When RuO4 adsorbed on a full inhibitor layer of acetic acid (bound by AcOH + NH2* → C2H3O2* + NH3; 4.3 per nm²), less one molecule per cell, on amorphous Si3N4 with 4.3 NH2 and 4.3 NH per nm² (1.16 nm² cell) is calculated with HSE06-D3(BJ)//r2SCAN+rVV10 (remark: not checked against measurements; one patch of a glass that a learned potential made; the slab has a lower form), the molecular adsorption energy (negative if bound) is -0.63 eV. When the reaction Si-CH3 + HCl → Si-Cl + CH4 of one molecule with one Si-CH3 bond in porous organosilicate glass (SiCOH) with two methyl groups to three Si (modelled as Si27C18O45H54) (mean over 3 typical bonds) is calculated with r2SCAN on r2SCAN+rVV10 geometries (remark: the same calculation in r2SCAN+rVV10 missed its lab check on reaction energies; the glass is a bond-switching model), the reaction energy (from the free gas and the empty glass, with the by-product removed to the gas, negative if favourable) is -1.03 eV. We ran r2SCAN+rVV10 on ferroelectric Pca21-phase Hf0.25Zr0.75O2 with uncompensated V_O (1.56% of O sites) (zero pressure, one Zr24Hf8O63 SQS) and found that its mean Born effective charge of Hf is 5.31 e, its mean Born effective charge of Zr is 5.28 e and its mean Born effective charge of O is -2.69 e. We ran B3LYP-D4/C-PCM with no outer waters on aqueous [ZrCl2(OH)3(H2O)]⁻ (octahedral, singlet) and found that its highest harmonic wavenumber is 3834 cm-1. When the reaction HCHO* → HCO* + H* on Al/Ni-terminated NiAl(110) is calculated with rev-vdW-DF2 (remark: this method missed its lab check), the activation barrier from the adsorbed reactant is 0.73 eV and the energy of the transition state relative to the gas-phase reactant is -0.49 eV. When the reaction Hf-O + H2O → Hf-OH + H-O of one molecule with one Hf-O bond in Hf2Si2O5N2 (amorphous) (at one 2.11 Å bond picked as typical, with the attacked Hf bonded to 4 O and 2 N, and the leaving O to 1 Si and 2 Hf at angles of 97° and 100° to the bond, at the transition state) is calculated with r2SCAN+rVV10 (remark: a learned potential made the glass; other bonds change too; the attacked bond doesn't fully break; a higher saddle may lie on the way), the distance from the attacked Hf to the leaving O is 2.35 Å, the distance from the attacked Hf to the molecule's O is 2.28 Å, the distance from the molecule's O to the transferred H is 1.48 Å and the distance from the leaving O to the transferred H is 1.04 Å. We ran scalar-relativistic MP2 on an isolated Cl⁰–Ar⁰ atom pair (lowest potential curve found, separated-atom asymptote set to zero) (remark: not checked against measurements) and found that its interaction energy (1.8 Å apart) is 4.688 eV, its interaction energy (2 Å apart) is 2.267 eV, its interaction energy (2.2 Å apart) is 1.066 eV, its interaction energy (2.4 Å apart) is 0.482 eV, its interaction energy (2.6 Å apart) is 0.201 eV and its interaction energy (2.8 Å apart) is 0.068 eV. When H in an interstitial position complexed with Al incorporated on the Si sublattice in alpha-quartz SiO2 (charge +1, spin 1/2, about C1 symmetry, nucleus: Si with 4 O at 1.59 to 1.67 Å, 1.67 Å from the atom with the most spin) is calculated with DD-PBE0 on HSE06 geometries (remark: HSE06, which gave the structure, may spread the hole too far), the net spin on the atom (in its Voronoi cell) is -0.012 electrons. We ran RPBE on an N dangling bond (backed by two Si and one Ga) near the interface of Si3N4 on the polar faces of Al0.25Ga0.75N (1.1 Å into the amorphous Si3N4 from interface 1, the metal face, (0001), of Al0.25Ga0.75N against Si3N4, total charge 0, reaction: N-H + H′2 → N-H′ + HH′) (remark: one path at one site in one model; an end point may not be fully relaxed; not checked against measurements) and found that its energy of the final state relative to the neutral passivated site alone and H2 in the gas is 2.08 eV. When the reaction RuO4 → RuO3* + O* at a full inhibitor layer of butyl(dimethylamino)dimethylsilane (bound by SiMe2(nBu)(NMe2) → SiC8H20N* + ½ H2; 1.9 per nm²) on bare Ru(0001) slab (1.57 nm² supercell) is calculated with rev-vdW-DF2//r2SCAN+rVV10 (remark: not checked against measurements; an unconfirmed saddle; the inhibitors move aside, over an unknown barrier), the transition-state energy (relative to the separated reactants) is -3.93 eV and the shift of the transition-state energy by the inhibitor (inhibited less uninhibited surface, each at its best site) is 0.60 eV. When Rh substituted at the Ta position in non-crystalline Ta75Si25 (average over sites) is calculated with r2SCAN (remark: not checked against measurements; a learned potential made the glass), the substitution energy (against bulk Rh and bulk Ta) is -0.97 eV. When a Cl atom (in ClH2Si; bonded to Si) of the adsorbed product of the step SiH2Cl2 → SiH2Cl* + Cl* on Cu(111) (clean surface) (surface coverage 1.14 nm⁻²) is calculated with r2SCAN ΔSCF on r2SCAN+rVV10 geometries (remark: not checked against measurements; the product may have lower forms), the core-level Cl 2p3/2 binding-energy shift (relative to Cl bonded to Si in gaseous SiH2Cl2, after adding the adsorbate-free surface's work function) is -2.73 eV, the initial-state part of the Cl 2p3/2 shift (relative to Cl bonded to Si in gaseous SiH2Cl2, after adding the adsorbate-free surface's work function) is 0.14 eV and the final-state (screening) part of the Cl 2p3/2 shift (relative to Cl bonded to Si in gaseous SiH2Cl2, after adding the adsorbate-free surface's work function) is -2.87 eV. When Sr on Ga's site in beta-Ga2O3 [C2/m] (on the 4i site with 6 O neighbours at a mean 2.00 Å, with the pure elements as reservoirs) is calculated with HSE06 (remark: a lower state may be missing; not checked against measurements), the formation energy with Fermi level in mid gap is 1.21 eV, the most stable charge with Fermi level in mid gap is -1 e, the formation energy with Fermi level at valence band top (charge +1) is 2.20 eV, the formation energy with Fermi level at valence band top (charge 0) is 2.42 eV and the formation energy with Fermi level at valence band top (charge -1) is 3.32 eV. We ran ωB97X-D3(BJ) on gaseous Si(SiH3)Cl (name: chloro(silyl)silicon) and found that its Si-Si distance is 2.389 Å, its Si-Cl distance (center to ligand) is 2.084 Å and its Cl-Si-Si angle (at the central atom) is 93 degrees. We ran r2SCAN with HSE06 band edges on Mo incorporated on the Y sublattice in cubic Y2O3 [Ia-3, #206] (substitutional site 8a, coordination number 6 with O ligands, mean bond length at the site 2.28 Å) (remark: less sure for a partly filled d or f shell; the carriers may be the host's own; a charge may not be stable; the host's gap may be too narrow) and found that its transition level above valence band (0/-1) is 5.43 eV and its transition level below conduction band (0/-1) is 0.22 eV. When an O atom (bonded to 2 In and 2 Zn; 3.23 Å from the defect) at an O vacancy (charge 0; the missing O was bonded to 1 In and 2 Ga; nearest metals Ga at 1.6 Å, In at 1.7 Å, Ga at 2.5 Å, Zn at 3.0 Å and Ga at 3.5 Å) in low-density amorphous structure of InGaZnO4 at 5.53 grams per cubic centimetre is calculated with r2SCAN (remark: such values missed their lab check; a learned potential made the glass), the quadrupole coupling C_Q of ¹⁷O is -4.02 MHz and the field-gradient asymmetry η is 0.25.